Relaxed structures from a DFT study of Ni on Mg's site in MgO (Fm-3m)

They can include metastable forms, forms that only their symmetry keeps from distorting, and reference structures, such as a clean host or a free molecule. Many lattices were held, and may come from another functional. Learned potentials proposed many of the starting structures, and made any amorphous part.

A supercell with the defect (79 Mg, 1 Ni and 80 O atoms, charge +2), relaxed in r2SCAN:
160
Lattice="4.2038 8.4076 -8.4076 8.4076 8.4076 4.2038 8.4076 -8.4076 4.2038" pbc="T T T"
Mg 4.204 6.29 -6.292
O 6.293 6.317 -6.319
Mg 6.319 8.408 -6.293
O 8.422 2.08 -4.203
Mg 10.495 2.118 -4.203
O 2.102 4.204 -4.204
Mg 4.201 4.203 -4.202
O 6.301 4.204 -4.207
Mg 8.405 4.205 -4.206
O 10.533 4.189 -4.205
O 4.205 6.328 -4.219
Mg 6.307 6.302 -4.205
O 8.405 6.306 -4.213
Mg 10.504 6.316 -4.208
O 6.28 8.408 -4.224
Mg 8.407 8.408 -4.212
O 10.503 8.408 -4.214
O 8.405 10.51 -4.213
Mg 10.504 10.499 -4.208
O 10.532 12.626 -4.205
O 12.612 0 -2.269
Mg 6.306 0 -2.102
O 8.428 0 -2.128
Mg 10.497 0 -2.089
O 2.089 2.091 -2.089
Mg 4.203 2.106 -2.103
O 6.306 2.099 -2.102
Mg 8.409 2.106 -2.101
O 10.522 2.091 -2.114
Mg 12.612 2.118 -2.088
O 14.701 2.091 -2.115
O 4.2 4.204 -2.098
Mg 6.306 4.204 -2.102
O 8.411 4.204 -2.106
Mg 10.507 4.206 -2.101
O 12.61 4.189 -2.125
Mg 14.714 4.206 -2.099
O 6.306 6.309 -2.102
Mg 8.407 6.3 -2.115
O 10.505 6.306 -2.104
Mg 12.607 6.316 -2.097
O 14.711 6.306 -2.098
Mg 16.813 6.303 -2.101
Mg 6.306 8.408 -2.102
O 8.402 8.408 -2.123
Mg 10.51 8.408 -2.115
O 12.602 8.408 -2.096
Mg 14.7 8.408 -2.103
O 16.831 8.408 -2.074
Mg 8.407 10.515 -2.115
O 10.505 10.509 -2.104
Mg 12.607 10.499 -2.097
O 14.711 10.509 -2.098
Mg 16.813 10.512 -2.101
Mg 10.507 12.609 -2.101
O 12.61 12.626 -2.125
Mg 14.714 12.609 -2.099
Mg 8.408 8.408 -0.082
Mg 6.319 -2.108 -0.001
O 8.417 -2.102 -0.002
Mg 10.51 -2.105 0.002
Ni 0 0 0
O 1.934 0 0
Mg 4.286 0 0
O 6.327 0 -0.005
Mg 8.416 0 0
O 10.537 0 -0.016
Mg 2.116 2.117 0
O 4.189 2.08 -0.001
Mg 6.319 2.108 -0.001
O 8.417 2.102 -0.002
Mg 10.51 2.105 0.002
O 12.612 2.08 -0.015
Mg 14.714 2.106 -0.001
Mg 4.206 4.205 0.003
O 6.31 4.204 0.003
Mg 8.41 4.203 -0.002
O 10.51 4.204 0
Mg 12.609 4.205 0.002
O 14.709 4.204 -0.003
Mg 16.813 4.203 -0.003
Mg 6.305 6.302 0.001
O 8.407 6.328 0.015
Mg 10.509 6.303 -0.002
O 12.602 6.306 0.002
Mg 14.7 6.3 0.001
O 16.83 6.328 0.001
Mg 18.903 6.29 0
O 10.482 8.408 0.016
Mg 12.603 8.408 0
O 14.692 8.408 0.005
Mg 16.733 8.408 0
O 19.084 8.407 0
Mg 10.509 10.512 -0.002
O 12.602 10.51 0.002
Mg 14.7 10.515 0.001
Mg 12.611 0 0.082
O 4.204 -4.204 2.102
Mg 6.305 -4.201 2.099
O 8.409 -4.218 2.125
Mg 10.512 -4.201 2.101
Mg 4.206 -2.105 2.101
O 6.308 -2.102 2.098
Mg 8.412 -2.092 2.097
O 10.514 -2.102 2.104
Mg 12.612 -2.108 2.115
O 4.188 0 2.074
Mg 6.319 0 2.103
O 8.417 0 2.096
Mg 10.509 0 2.115
O 12.617 0 2.123
Mg 4.206 2.105 2.101
O 6.308 2.102 2.098
Mg 8.412 2.092 2.097
O 10.514 2.102 2.104
Mg 12.612 2.108 2.115
O 14.713 2.099 2.102
O 4.204 4.204 2.102
Mg 6.305 4.201 2.099
O 8.409 4.218 2.125
Mg 10.512 4.201 2.101
O 12.608 4.204 2.106
Mg 14.713 4.204 2.102
O 16.818 4.204 2.098
O 6.318 6.317 2.115
Mg 8.407 6.29 2.088
O 10.497 6.316 2.114
Mg 12.61 6.302 2.101
O 14.713 6.309 2.102
Mg 16.816 6.302 2.103
O 18.93 6.316 2.09
Mg 10.522 8.408 2.089
O 12.591 8.408 2.128
O 8.407 8.407 2.269
O 8.407 -6.473 4.204
O 10.487 -4.218 4.205
Mg 8.408 -4.12 4.204
O 8.408 -2.086 4.204
Mg 10.515 -2.092 4.208
O 12.614 -2.102 4.213
Mg 8.408 0 4.204
O 10.516 0 4.213
Mg 12.612 0 4.212
O 14.739 0 4.224
O 8.408 2.086 4.204
Mg 10.515 2.092 4.208
O 12.614 2.102 4.213
Mg 14.712 2.106 4.205
O 16.814 2.079 4.219
Mg 8.408 4.12 4.204
O 10.487 4.218 4.205
Mg 12.614 4.203 4.206
O 14.718 4.204 4.207
Mg 16.818 4.205 4.202
Mg 10.524 6.29 4.203
O 12.597 6.328 4.203
O 8.408 6.472 4.204
Mg 14.7 0 6.294
O 14.726 2.091 6.319
Mg 16.815 2.117 6.292
